Simulation summary

[DFT (PBEsol)] hexagonal In3Pt2Ca3 (P-62m), (10-10) surface, slab thickness = 12.7 Å: workfunction = 2.95 eV
[HSE06 hybrid DFT] orthorhombic Sn2Ti (Fddd), (010) surface, slab thickness = 4.8 Å: workfunction = 3.79 eV
[MS-B86bl] SrAg3Ga (I4mm), (100) surface, 9.4 Å film: workfunction = 3.42 eV
[HISS] Pt, (111)-oriented film, t ≈ 9 Å, outermost Pt atoms replaced with Pd: workfunction = 5.36 eV